DFT results

Crystal & Space group & Theory & ΔH$_f$ [eV atom⁻¹] \\
\hline
RuCrVNb & P4mm & DFT (r2SCAN) & -0.17 \\